Simulation summary

crystal & space group & functional & calculated bandgap [eV] \\
\hline
orthorhombic Pt$_5$W & Cmmm & HSE & 0.0 \\